Calculated properties

U3Si [Pm-3m] | PBE | calculated band gap: 0.00 eV [observed: U3Si (I4/mcm): band gap 0 eV (metallic, no gap)]
protactinium nickel indium antimonide (Pa2NiIn4Sb2) [I4/mmm] | r2SCAN | net moment: 0.00 μB per atom
Ho3Ir3Ga8 [Immm], (001) surface | r2SCAN | surface energy: 1.20 J/m²
CuGaS2 with 46% CuGaSe2, doped with 10^20.5 cm⁻³ Zn, grown at 950 °C with anion share 1 and copper share 1 | VASP (PBEsol) | supersaturation: -0.272 eV
sodium barium rhodium silicide (NaBaRhSi) [P4/nmm], (001) surface plane | r²SCAN+rVV10 | surface energy: 0.36 J/m²
ordered Cs0.5Rb0.5S [Pmmn] | r²SCAN+rVV10 | energy of formation: -1.11 eV per atom
Ru (10-12) TB + Al + Si | VASP (PBEsol) | work of separation: 5.86 J/m² | embrittling potency: 0.489 eV per solute | boundary expansion: 0.738 Å
crystal of ZnO with lithium doping of 10^15 per cm³, thermally annealed at 430 °C following 800 °C growth at anion share 1 under hydrogen at 10^−0.3 bar | VASP (PBEsol) (remark: hydrogen from H2 or its compound with the anion, whichever gives it the lower chemical potential) | Fermi level at 300 K: 0.293 eV | acceptor level: 0.234 eV | log10 of the solubility per cm³: 20.86 | supersaturation: -1.69 eV
thallium scandium oxide (TlScO2) [Pmmn] | r²SCAN+rVV10 | net moment: 0.00 μB per atom
lithium barium iodide (Li2BaI4) [I422] | r²SCAN+rVV10 | calculated band gap: 3.95 eV
ordered Sn0.5Ge0.5S [P21/m] | vdW-DF3-opt2 | net moment: 0.00 μB per atom
LaIr3Ga2 [P6/mmm], (11-21) surface | r2SCAN | surface energy: 1.64 J/m²
Er2Pt intermetallic [Pnma] | r2SCAN | density: 12.26 g/cm³ | states at Fermi level: 0.83 per eV per atom
CuBeBr3 [Pmna] | HSE06 | calculated band gap: 3.53 eV
HfAu3 [P63/mmc] | r2SCAN | net moment: 0.00 μB per atom
SrIF [P4/nmm] | HSE06 with spin-orbit coupling | excess of the least direct gap over the band gap with spin-orbit coupling in HSE06: 0.00 eV
Ba3Al5 [P63/mmc], interstitial H | r2SCAN | binding energy of one added H atom: 0.28 eV | volume that one added H atom takes up: 1.7 Å³ | change of the cell's net moment with one H atom added: 0.00 μB
sodium magnesium chloride (Na2MgCl4) [Pbam] | r2SCAN | density: 2.27 g/cm³ | energy above competing phases: 8 meV/atom | cohesive energy: 3.42 eV/atom
InP with 1.5×10¹⁴ cm⁻³ C at +0.6% strain | VASP (PBEsol) (remark: the next with an even envelope) | splitting to the next level: 24.1 meV
La2Ac intermetallic [P6/mmm], (21-30) surface plane | PBE | surface energy: 0.78 J/m²
NpOCl [P4/nmm] | r2SCAN | largest atomic moment: 3.37 μB | magnetisation: 0.00 T | lead of parallel spins over the best other order: -9 meV per magnetic atom
nickel hafnium fluoride (NiHfF8) [C2/m] | HSE06 | calculated band gap: 2.21 eV
1.05-µm-thick Al3InP4 layer doped at 1 × 10¹⁵ cm⁻³ | PBEsol | energy above the binaries: 8.6 meV per atom
Pt3Pd/Ir(111) surface at 2000 Pa and 115 °C | Our DFT code (PBE) | lowest exchange energy with the second layer: 0.45 eV | barrier of O + H: 0.89 eV | barrier of OH + H: 0.31 eV | log10 of the cleaning time in seconds: -1.28
tantalum tungsten carbide (Ta3WC4) [Pm-3m] | r2SCAN | net moment: 0.00 μB per atom
Ba5Nb2O10 [C2221], interstitial O | r2SCAN | binding energy of one added O atom: 0.87 eV | volume that one added O atom takes up: 2.8 Å³ | change of the cell's net moment with one O atom added: 0.00 μB
Pt/Ir(111) at 90 °C | VASP (RPBE) | lowest exchange energy with the second layer: 0.46 eV | desorption temperature: 310 K | CO coverage: 0.25 ML
samarium osmium silicide (SmOsSi3) [I4mm] | r2SCAN (remark: 4f moments left out) | net moment: 0.00 μB per atom
HF with O=C(O)C1CC1, 160 °C, 3000 Pa | B3LYP-D3(BJ) saddle energies with OrbMol vibrations in Eyring rates (remark: the pressure is the additive's, beside 1,000 Pa of HF) | helper's share of the nitride's rate: 0.83 | log10 of the nitride's etch rate in nm/min: -2.27 | log10 of the selectivity for nitride: 4.35
LiOH [P4/nmm] | r²SCAN+rVV10 | energy of formation: -1.66 eV per atom [observed: formation enthalpy -487.23 kJ/mol (298 K)]
lithium lead zinc chloride (Li2PbZn3Cl12) [P-31m] | rev-vdW-DF2 | volume: 22.0 Å³ per atom
titanium copper antimonide (Ti5CuSb2) [I4/mcm], (100) surface plane | RPBE | adsorption energy of O by RPBE: -2.98 eV